{"compound": "BH2OCH(CH2N(CH3)2)(CH3) adsorbed on the Cu(111) surface", "method": "detailed balance with unit sticking on rev-vdW-DF2", "remark": "this method missed its lab check on binding energies", "log10 of the desorption rate constant in s⁻¹ (200 °C)": 11.0, "log10 of the desorption rate constant in s⁻¹ (300 °C)": 12.1, "log10 of the desorption rate constant in s⁻¹ (400 °C)": 12.8}
{"compound": "Al(CH3CH(CH2)CH3)I2 adsorbed at the Al/Sc-terminated (111) face of Al3Sc", "method": "detailed balance with unit sticking on RPBE//rev-vdW-DF2", "remark": "the same calculation in rev-vdW-DF2 missed its lab check on binding energies; some starts fell apart, so it may be short-lived", "log10 of the desorption rate constant in s⁻¹ (200 °C)": 8.4, "log10 of the desorption rate constant in s⁻¹ (300 °C)": 10.1, "log10 of the desorption rate constant in s⁻¹ (400 °C)": 11.2}
{"compound": "CH3OH* on Mo(321)", "method": "detailed balance with unit sticking on r2SCAN+rVV10//rev-vdW-DF2", "remark": "the same calculation in rev-vdW-DF2 missed its lab check on binding energies", "log10 of the desorption rate constant in s⁻¹ (200 °C)": 4.1, "log10 of the desorption rate constant in s⁻¹ (300 °C)": 6.2, "log10 of the desorption rate constant in s⁻¹ (400 °C)": 7.6}
{"compound": "SiO* on Ru(10-11)", "method": "detailed balance with unit sticking on RPBE//rev-vdW-DF2", "remark": "the same calculation in rev-vdW-DF2 missed its lab check on binding energies", "log10 of the desorption rate constant in s⁻¹ (200 °C)": -12.1, "log10 of the desorption rate constant in s⁻¹ (300 °C)": -7.1, "log10 of the desorption rate constant in s⁻¹ (400 °C)": -3.6}